DFT results

| Crystal | Symmetry | Case | Theory | Remark | Result |
|---|---|---|---|---|---|
| rutile (titanium dioxide) | - | Ti vacancy adjacent to an interstitial H atom | HSE06 | sensitive to the host's soft mode; shallow levels aren't counted | lowest stable charge -3 e |
| gallium arsenide (GaAs) | - | migration of the Ti interstitial, +2 charge state, unpaired electrons: 2 | r2SCAN | - | migration barrier (in all three dimensions) 1.32 eV |
| orthorhombic AgYBaTe₃ | Cmcm | substitutional Zr on the Y site | r2SCAN+rVV10 with HSE06 band edges | further charges may be stable | zero phonon line (hole capture at charge 0) 0.84 eV; relaxation energy (hole capture at charge 0) 0.21 eV; mean phonon energy (hole capture at charge 0) 15 meV; lower bound on the Huang Rhys factor (hole capture at charge 0) 14.2; classical barrier to nonradiative capture (hole capture at charge 0) 0.48 eV; emission peak if radiative (hole capture at charge 0) 0.64 eV |
| SrCa19 | P4/mmm | (100) surface, ending in 10 Ca over SrCa9 and, on the other side, ending in SrCa9 over 10 Ca | r2SCAN | - | mean surface energy 0.48 J/m²; mean tensile surface stress averaged over directions 0.3 N/m |
| tetragonal Al₃CuAs₂Se₂ | P4̄m2 | antisite Al on the Cu sublattice | r2SCAN with HSE06 band edges | further charges may be stable | zero phonon line (hole capture at charge 0) 1.16 eV; relaxation energy (hole capture at charge 0) 0.47 eV; mean phonon energy (hole capture at charge 0) 30 meV; lower bound on the Huang Rhys factor (hole capture at charge 0) 15.6; classical barrier to nonradiative capture (hole capture at charge 0) 0.25 eV; emission peak if radiative (hole capture at charge 0) 0.69 eV |
| monoclinic hafnium oxide | - | substitutional Sn on the Hf site adjacent to substitutional Zr on the Hf site | HSE06 | shallow levels aren't counted | highest stable charge 0 e; lowest stable charge -2 e |
| α-quartz silica | P3₂21 | substitutional C on the Si site adjacent to an interstitial F atom | HSE06 | C_Si–F_i(0) can rearrange into a lower defect; C_Si–F_i can rearrange into a lower defect | transition level above valence band (0/-2) 5.75 eV; transition level below conduction band (0/-2) 2.04 eV |
| ferroelectric LiNbO3 | R3c | (11-20) surface, ending in half a plane of O over half a plane of O and O, from the bulk band edges | r2SCAN | - | ionization potential 8.46 eV |